DFT results

Crystal, Case, Functional, Remark, Result
clean Al(111), "surface Al atom (bonded to 6 Al, and to N of the adsorbate; 0.9 Å above the adsorbate-free surface's top heavy atom) beside intact adsorbed HfCp(NMe2)3, coverage 0.91 per nm²", r²SCAN ΔSCF on r²SCAN+rVV10 geometries, "its lab check passed, but had no case like this", "core-level Al 2p3/2 binding energy (from the Fermi level, calibrated to one measured line) 73.09 eV; core-level Al 2p3/2 binding-energy shift (relative to the substrate's own line) 0.44 eV; initial-state part of the Al 2p3/2 shift (relative to the substrate's own line) 0.50 eV; final-state (screening) part of the Al 2p3/2 shift (relative to the substrate's own line) -0.06 eV"
clean (0001) face of Al₂O₃ in the alpha phase, "surface Al atom (bonded to 3 O, and to F of the adsorbate; 0.3 Å above the adsorbate-free surface's top heavy atom; Al-O 1.71 to 1.74 Å, Al-adsorbate F 1.78 Å) beside intact adsorbed SF4, coverage 0.73 per nm²", r²SCAN ΔSCF on r²SCAN+rVV10 geometries, "its lab check passed, but had no case like this; partly dissociated, with a bond stretched by over 18%; its calibration, in a metal, may not carry over; at best metastable, as a reacted form is lower", "core-level Al 2p3/2 binding energy (from the vacuum level of the adsorbate-free surface, calibrated to one measured line) 78.65 eV"